First-principles data

At the MACE-MPA-0 (machine-learned potential) level, sodium metaantimonite (No. 15) shows a cell volume per atom of 16 Å3/atom.

At the r2SCAN+D3(BJ) level, YZnPS (No. 166) shows a cell volume per atom of 22 Å3/atom.